Simulation summary

(001)-oriented monoclinic Ba4 Bi2 S1 surface in C2/m, No. 12, 8.4 Å film by HSE → computed band gap 0.91 eV